DFT results

Formula, Symmetry, Method, Bulk modulus [GPa]
SnCr4S8, #216, DFT-r2SCAN, 60
MoPt, Pmma, DFT-r2SCAN, 296
Au2MnAl, Fm-3m, DFT-r2SCAN, 134
ZnOsSc2, #225, r2SCAN+rVV10, 133
knebelite (FeMnSiO4), -, r2SCAN+U, 136
Ho3PS2, #71, DFT-r2SCAN, 101
Sr4AuZn3, Pmm2, DFT-r2SCAN, 29
Sn3Ba2O8, #12, r2SCAN+rVV10, 110